LaFeCoB2 (space group I-4m2) was studied in HSE06, where its density of states within about 0.2 eV of the Fermi level equals 0.202 states/eV per atom. The (100) surface of Sr2IrO3 (space group Immm) (7.3 Å film) was studied in r²SCAN+D3(BJ), where its density of states within about 0.2 eV of the Fermi level equals 0.403 states/eV per atom. Within optB88-vdW, the (100) surface plane of TiIrAu (space group C2/m) (17.4-Å-thick slab) is found to have a density of states within about 0.2 eV of the Fermi level of 0.830 states/eV per atom. A (11-20) film of Fe6Co (about 10 Å thick ({321} on the underlying cubic axes)) was studied in LDA, where its density of states within about 0.2 eV of the Fermi level equals 1.065 states/eV per atom, its spin polarisation near the Fermi level equals -7.09 % and its largest spin moment on one atom equals 2.820 μB. Within rev-vdW-DF2, Sr2PtIn6 (space group P-3m1) (remark: doubtful) is found to have a density of states within about 0.2 eV of the Fermi level of 0.602 states/eV per atom. A (10-10) slab of Mg5Bi (approximately 8 Å in thickness, {11-20}-oriented in the parent hexagonal frame, cadmium in place of the outermost magnesium) was studied in r2SCAN, where its density of states within about 0.2 eV of the Fermi level equals 0.371 states/eV per atom. Within r²SCAN+SOC, the (100) surface plane of SrPdSb (space group I41md) (6.7-Å-thick slab) (remark: doubtful) is found to have a density of states within about 0.2 eV of the Fermi level of 0.691 states/eV per atom. Within r2SCAN, the (11-20) surface plane of Pt2Zn4AlSi (space group P-6m2) (6.3-Å-thick slab) is found to have a density of states within about 0.2 eV of the Fermi level of 0.344 states/eV per atom. The (100) surface of D022 VPt3 (space group I4/mmm) (7.7 Å film) was studied in r2SCAN, where its density of states within about 0.2 eV of the Fermi level equals 0.902 states/eV per atom, its spin polarisation near the Fermi level equals 34.36 % and its largest spin moment on one atom equals 1.599 μB. Within PBEsol, the (10-11) surface of VSn (space group P6/mmm) (7.6 Å film) (remark: doubtful: the average over energy may be far from the value at the Fermi level itself, and can even change the other way) is found to have a density of states within about 0.2 eV of the Fermi level of 0.896 states/eV per atom. Within TM, the (010) surface of TaWMo2 (space group Imm2) (9.0 Å film) is found to have a density of states within about 0.2 eV of the Fermi level of 0.703 states/eV per atom. The (11-20) surface plane of HfPdNiAl (space group P-6m2) (4.1-Å-thick slab) was studied in LDA, where its density of states within about 0.2 eV of the Fermi level equals 0.790 states/eV per atom. The (100) surface plane of SrZn2Ge2 (space group P4/nmm) (8.7-Å-thick slab) was studied in HSE12s, where its density of states within about 0.2 eV of the Fermi level equals 0.271 states/eV per atom. Within HSE06, the (001) surface plane of Ca2RhN2 (space group I4/mmm) (12.2-Å-thick slab) is found to have a density of states within about 0.2 eV of the Fermi level of 0.533 states/eV per atom. Within r²SCAN+rVV10, the (10-10) surface plane of V2ZnN (space group P63/mmc) (12.4-Å-thick slab) is found to have a density of states within about 0.2 eV of the Fermi level of 0.590 states/eV per atom. Within PBEsol, the (110) surface plane of V3GaC (space group Cmcm) (8.5-Å-thick slab) is found to have a density of states within about 0.2 eV of the Fermi level of 0.845 states/eV per atom. Within PBEsol, the (001) surface of Y5Bi4S (space group I4/m) (9.2 Å film) is found to have a density of states within about 0.2 eV of the Fermi level of 0.303 states/eV per atom. Within mBEEF, the (100) surface plane of Ag2Te2Se (space group C2/m) (6.9-Å-thick slab) is found to have a density of states within about 0.2 eV of the Fermi level of 0.625 states/eV per atom. Ti2Ru3Ni2Al3 (space group C2/m) was studied in PBEsol, where its density of states within about 0.2 eV of the Fermi level equals 0.555 states/eV per atom, its shear modulus (Hill average) equals 79.13 GPa, its Young's modulus (Hill average) equals 210.4 GPa, its Poisson's ratio (Hill average) equals 0.329, its longitudinal speed of sound in a polycrystal equals 6.399 km/s and its transverse speed of sound in a polycrystal equals 3.229 km/s. The (11-20) surface plane of ZrNbW2N4 (space group P-6m2) (5.9-Å-thick slab) was studied in vdW-DF-cx, where its density of states within about 0.2 eV of the Fermi level equals 0.600 states/eV per atom. The (101) surface of AgAl4 (space group I4/mmm) (5.7 Å film) was studied in r2SCAN (remark: doubtful), where its density of states within about 0.2 eV of the Fermi level equals 0.255 states/eV per atom. Within LDA, the (010) surface plane of Sr2GaSbP (space group P21/m) (6.6-Å-thick slab) is found to have a density of states within about 0.2 eV of the Fermi level of 0.372 states/eV per atom. Within HSE06, the (110) surface of Ni2AgSi (space group P4/mmm) (9.7 Å film) is found to have a density of states within about 0.2 eV of the Fermi level of 0.234 states/eV per atom. Within PBEsol, the (11-20) surface of CoPt2Pd (space group R-3m) (5.4 Å film) is found to have a density of states within about 0.2 eV of the Fermi level of 1.392 states/eV per atom, a spin polarisation near the Fermi level of -21.51 % and a largest spin moment on one atom of 2.142 μB.